DFT results

V2SrO5 in Pmmn, Fe substituting for vanadium, substituted fraction x = 1/8 by r²SCAN+rVV10 -> ΔE_sub 3.48 eV
Ti4W4C5 in R3m, B substituting for C (site 2 of 3), 1 in 10 by vdW-DF2 -> ΔE_sub 0.39 eV
ordered Ge0.5Si5.5C in R3m, O substituting for C (site 1 of 2), substituted fraction x = 1/6 by BEEF-vdW (remark: doubtful: it includes the strain energy of another functional's geometry) -> ΔE_sub -4.07 eV
TaHf3Sc4N8 in R-3m, S substituting for N (next to 3 Hf and 3 Sc), substituted fraction x = 1/16 by TM (remark: doubtful: it includes the strain energy of another functional's geometry) -> ΔE_sub 2.60 eV
Ga6AlSb7 in Imm2, Zn substituting for Ga (site 2 of 3), 1 in 12 by HSE06 -> ΔE_sub 0.67 eV
stannite Cu2CdSiTe4 in I-42m, B substituting for Cu, 1 in 8 by PBEsol -> ΔE_sub 3.46 eV
AgNiRu2 in Cmmm, In substituting for Ru, substituted fraction x = 1/18 by r2SCAN -> ΔE_sub -1.30 eV
Mn5Si3-type Zr5Si3, As substituting for Si, substituted fraction x = 1/12 by r2SCAN -> ΔE_sub -0.74 eV